Compound	Case	Method	Remark	⁶⁷Zn C_Q [MHz]	Quadrupolar asymmetry parameter η$_Q$
amorphous InGaZnO$_4$ cooled from the melt at 270 K/ps	Zn atom (bonded to 4 O at 1.87 to 2.13 Å), undefected host, quenched structure no. 5	r2SCAN	such values missed their lab check; a learned potential made the glass	25.1	0.83